α-cristobalite SiO2(101) with OSiMe3 and OH coverages of 2.4 and 2.4 nm⁻², surface Si atom (bonded to O and 2 C, and to F of the adsorbate; 1.3 Å below the adsorbate-free surface's top heavy atom) beside reacted NF3 (split into CH3F2N (with CH3 from the slab, with no bond to the surface) and F (on Si)), adsorbed at an areal density of 0.61/nm² / HSE06 ΔSCF on r2SCAN+rVV10 geometries (remark: its lab check passed, but had no case like this; one of several forms of this termination; other products may be lower) / Si 2p3/2 XPS peak position on a binding-energy scale zeroed at the adsorbate-free surface's vacuum level and calibrated with one measured line 106.79 eV / Si 2p3/2 chemical shift referenced to the substrate's own Si 2p3/2 line -1.08 eV